First-principles data

* zincblende Ge$_{0.5}$Si$_{0.5}$ (space group F$\bar{4}$3m), point defect $\mathrm{N_{Ge}}$: DD-RSH-CAM (remark: a charge may not be stable; this method missed its lab check) most positive stable charge 1 e
* initially unpassivated copper (111) surface with oxygen adsorbed to an areal density of 6.1 atoms/nm², removal of one surface atom as Cu(g), 0.66 nm² surface cell: r²SCAN+rVV10 (remark: not checked against measurements; an upper bound) minimum removal energy over the sites sampled, any ligands coming from the surface 4.89 eV
* monoclinic ZrO2 (space group P21/c), La on Zr's site, charge +1, spin 1, about C1 symmetry, nucleus: O with 3 Zr at 2.09 to 2.28 Å and 1 O at 2.29 Å, 2.29 Å from the atom with the most spin: HSE06 hybrid DFT (remark: a lower, rearranged state exists) N$_p$↑ − N$_p$↓ in the atom's PAW sphere 0.376 electrons
* H-covered 4H-SiC(000$\bar{1}$) with bilayer steps, apart from the reacting sites, reaction C2H5* → H* + C2H4(g) (β-hydride elimination; the group's β H atom goes to the Si atom that bore the alkyl) at two neighbouring atoms of a step's edge (Si-C2H5 and Si-H), 2.62 nm² surface cell: ωB97M-V//r²SCAN+rVV10 with a CCSD(T) cluster correction (remark: not checked against measurements) reaction energy with products at infinite separation 1.16 eV, reaction energy to the adsorbed products, before desorption 0.99 eV, desorption energy E$_{des}$ (gaseous product) 0.17 eV
* the gas-phase dissociative electron attachment e⁻ + Si(NEtMe)(OMe)3 → Si(NEtMe)(OMe)2 + OCH3⁻: r²SCAN-D4//ωB97X-D3(BJ) (remark: not checked against measurements) thermochemical threshold at 0 K 3.50 eV
* amorphous mixed oxide of indium, gallium and zinc in the atomic proportions 5:1:6, Zn atom (bonded to 4 O; 2.47 Å from the defect) at interstitial H (charge +1; as a hydroxyl; nearest metals Zn at 2.5 Å, Zn at 2.6 Å, In at 2.7 Å, In at 3.0 Å and Zn at 3.3 Å): r2SCAN meta-GGA (remark: such values missed their lab check; a learned potential made the glass) C_Q (e²qQ/h) of ⁶⁷Zn -30.4 MHz, EFG asymmetry parameter η 0.33
* Si(OEt)4 adsorbed on bare Si(100), with buckled dimers (p(2×2)), coverage 0.85 per nm², reacted: split into SiC6H15O3 (on Si) and C2H5O (on Si), 1 Si-O and 1 C-H bonds opened and 1 Si-H bond formed: RPBE-D3//r²SCAN+rVV10 (remark: the same calculation in r2SCAN+rVV10 missed its lab check; other products may be lower) reactive adsorption energy relative to the gas-phase molecule (negative = exothermic) -1.71 eV
* amorphous HfO$_2$ with 6.7 Cl per nm² put in place of OH, relative to a starting surface with 6.7 OH per nm², reaction OH(surface) + HCl(g) → Cl(surface) + H2O(g), 1.20 nm² surface cell: HSE06//r²SCAN+rVV10 (remark: not checked against measurements; a rebuilt layer, which a real surface needn't reach; one patch of a glass that a learned potential made) average reaction energy from zero to this coverage -0.08 eV, average reaction energy from 5.0 per nm² to this coverage 0.44 eV
* Cr–Ag pair (neutral atoms, isolated), spin-polarized (unrestricted), lowest state found: scalar-relativistic Hartree-Fock (remark: unlike r2SCAN's) N$_α$ − N$_β$ at R = 0.25 Å 3, N$_α$ − N$_β$ at R = 0.6 Å 3
* α-quartz SiO2 (space group P3221), Zr on Si's site next to interstitial O, charge +2, spin 1, about C1 symmetry, nucleus: O with 1 Si at 1.62 Å and 1 Zr at 1.94 Å, 2.62 Å from the atom with the most spin: PBEsol on HSE06 geometries ¹⁷O isotropic hyperfine coupling constant -3.79 MHz, electron–nuclear dipolar coupling constant T for ¹⁷O (A∥ = A$_{iso}$ + 2T) -3.64 MHz, quadrupolar coupling constant χ of oxygen-17 -2.51 MHz, atomic spin population (Voronoi partitioning) 0.045 electrons
* amorphous mixed oxide of indium, gallium and zinc in the atomic proportions 1:1:2, O atom (neighbours Ga at 1.89 Å (which has 4 O), Zn at 1.97 Å (4 O), Zn at 2.01 Å (4 O), Zn at 2.04 Å (4 O); 2.21 Å from the defect) at an O vacancy (charge +2; the missing O was bonded to 2 Ga and 1 Zn; nearest metals Ga at 1.7 Å, Zn at 1.9 Å, Ga at 1.9 Å, Zn at 3.3 Å and In at 3.3 Å), 1 eV broadening, energies calibrated against the measured ZnO peak: r²SCAN with half a core hole (remark: such values missed their lab check; a learned potential made the glass; the structure isn't a minimum in HSE06; includes a lasting rearrangement of the glass) rising-edge energy at 0.25 Mb in the O K-edge absorption spectrum 532.64 eV, intensity-weighted mean energy of the O K-edge absorption (528–548 eV) 538.95 eV, O K-edge XANES peak energy (peak 1 of 3) 535.8 eV, O K-edge photoabsorption peak location (no. 2 of 3) 537.7 eV, O K-edge absorption peak energy (3rd of 3 peaks) 545.8 eV
* gaseous Pt(CO)2(NCMe)⁺, doublet, cation of: (acetonitrile)dicarbonylplatinum: ωB97X-D3(BJ) zero-point vibrational energy 1.719 eV
* amorphous In-Ga-Zn oxide (In:Ga:Zn = 1:2:1), O atom (bonded to 2 Ga and 1 Zn; 2.84 Å from the defect) at interstitial H (charge +1; as a hydroxyl; nearest metals Zn at 2.4 Å, Zn at 2.5 Å, Zn at 2.7 Å, Ga at 3.1 Å and Ga at 3.1 Å): HSE06 on r²SCAN geometries (remark: such values missed their lab check; a learned potential made the glass) C_Q(¹⁷O) 5.13 MHz
* formation of the InI$_2$⁺/F⁻ ion pair in electron collisions with free InFI$_2$ molecules: r²SCAN-D4//ωB97X-D3(BJ) (remark: not checked against measurements) thermochemical threshold at 0 K 8.60 eV
* *BH$_2$OH → *BHOH + *H over W(110): optB88-vdW//rev-vdW-DF2 (remark: not checked against measurements) Δ$_r$E for separately adsorbed species -0.08 eV
* wurtzite ZnO, (0001) film at 0% biaxial strain, uniform polarization reversal through the layered hexagonal structure: r²SCAN+rVV10 P$_{sp}$ (half the switching charge along c) 85.5 μC/cm2, mean anion–cation relative displacement 1.252 Å, Z* of an anion averaged over its travel -1.99 e
* rutile cell of 8 TiO$_2$ formula units with 2 Ti replaced with Y and 1 O atom removed, single-domain (110) film held at +2% biaxial strain, 0 K, fixed cell, most favorable configuration found, Imm2 (No. 44), ideal rutile coordinate system with a ≤ b: DFT-LDA (remark: the same calculation in r2SCAN+rVV10 missed its lab check; for one orientation of the dopants; undoped rutile TiO2 comes out much too soft) effective out-of-plane k value over ±1 MV/cm 14.5, electric-field-induced polarisation at 1 MV/cm along the stiffer of the two film-normal directions 1.19 μC/cm2, energy stored per unit volume at a through-thickness field of 1 MV/cm of the stiffer polarity 0.59 J/cm³
* crystalline Si(001) with a nitrided SiO$_2$ overlayer, N atom (bonded to 3 Si at 1.74 to 1.79 Å; 3.2 Å from the defect's centre; 2.1 Å into the amorphous SiO2 from the interface) at a Si dangling bond (backed by three Si, a centre of the Pb family) (charge -1; 1.0 Å into the Si from the interface) in a stack: PBEsol ΔSCF on HSE06 geometries (remark: atoms' shifts narrowly missed their lab check; one small model of the interface) N 1s binding energy relative to the Si valence band maximum, calibrated to one experimental peak 397.58 eV
* adsorbed SiHI on the Ru/Si-terminated (110) surface of CsCl-type RuSi: RPBE//rev-vdW-DF2 (remark: the same calculation in rev-vdW-DF2 missed its lab check) ΔE$_f$ (vs. SiH$_4$(g), HI(g), H$_2$(g)) -1.15 eV
* V_Ta at the Si/Ta-terminated C40 TaSi$_2$(11$\bar{2}$0) surface, bulk-terminated, minimum-surface-energy termination: DFT (PBEsol) (remark: the same calculation in r2SCAN missed its lab check on pure metals' adatoms; a lower path may exist; a lower form of the defect may exist; may not be converged with the cell's size; this ideal face wouldn't be stable in equilibrium) migration energy E$_m$ for motion across [001] 2.47 eV
* protolysis reaction AlCl₃(g) + CH₃CH(CH₃)OH(g) → Al(CH₃CH(CH₃)O)Cl₂(g) + HCl(g): ωB97X-D3(BJ) distance between the Al and Cl atoms of the reacting bond in the first reactant 2.07 Å, Mayer bond order of the first reactant's reacting aluminum–chlorine bond 1.27, q(Al) (Hirshfeld, reactant 1) 0.54 e, H–O bond length (reacting bond, second reactant) 0.96 Å, Mayer bond order in reactant 2 of the H–O bond involved in the reaction 0.98
* HCO* → CH* + O* on C49 TiSi$_2$(021) (Si-terminated, a < c < b setting): r²SCAN+rVV10//rev-vdW-DF2 (remark: the same calculation in rev-vdW-DF2 missed its lab check) intrinsic activation energy of the surface step, from the adsorbed reactant 0.36 eV
* gaseous RhCp(cod)⁺, doublet, cation of: (1,5-cyclooctadiene)(cyclopentadienyl)rhodium: ωB97X-D3(BJ) shortest Rh–C bond length (central atom to ligand) 2.183 Å, center-to-ligand d$_{max}$(Rh–C) 2.242 Å, Cp-Rh-cod angle 164 degrees
* gaseous SnCl3(OH)⁻, doublet, anion of: trichloro(hydroxo)tin: ωB97X-D3(BJ) maximum Cl–Sn–O valence angle 102 deg